Simulation summary

formula & space group & system & theory & remark & highest Γ-point phonon frequency [1/cm] & measured \\
\hline
AuCu$_4$Sc & No. 216 & - & DFT-r2SCAN & without LO-TO splitting & 324 & - \\
Ti2In & Cmcm & - & DFT-PBEsol & without LO-TO splitting & 268 & - \\
Ca$_2$N$_2$S & No. 15 & - & DFT-r2SCAN & without LO-TO splitting & 1584 & - \\
Bi₄SOSe₂Cl₄ & Cm, #8 & - & rVV10 & without LO-TO splitting & 396 & - \\
Mg$_2$AsH & No. 166 & - & DFT-PBEsol & without LO-TO splitting & 1688 & - \\
Ga$_2$ZnPt$_3$ & No. 123 & - & MACE-MPA-0 (machine-learned potential) & without LO-TO splitting & 181 & - \\
Co$_3$VSi$_4$ & No. 146 & - & PET-OMat-S (machine-learned potential) & without LO-TO splitting & 446 & - \\
La2ZrN3 & P-3m1 & - & PET-OMAD-S (machine-learned potential) & without LO-TO splitting & 490 & - \\
LuSeCl & No. 216 & - & vdW-DF-C09 & without LO-TO splitting & 200 & - \\
AgHf$_4$C$_2$S & No. 187 & - & MACE-MPA-0 (machine-learned potential) & without LO-TO splitting & 447 & - \\
B2 TiRu & Pm-3m & -3% uniaxial strain along [111] & DFT (LDA) & without LO-TO splitting & 258 & - \\
AlCoRuHf & No. 216 & - & optB86b-vdW & without LO-TO splitting & 295 & - \\
GaVTa & No. 74 & +1% isotropic strain within the (100) plane & DFT-HSE06 & without LO-TO splitting & 392 & - \\
Si & C2/m & - & DFT-r2SCAN & without LO-TO splitting & 542 & Si (diamond, Fd-3m): highest zone-centre phonon = 520.2 cm⁻¹ (single crystal, 298 K, Raman scattering) \\
ordered MgS$_{0.25}$Se$_{0.75}$ & No. 221 & P = 6 GPa & DFT-PBEsol & without LO-TO splitting & 290 & - \\
GaAl2NP2 & P3m1 & +1% biaxial strain in the (0001) plane & DFT-PBEsol & without LO-TO splitting & 571 & - \\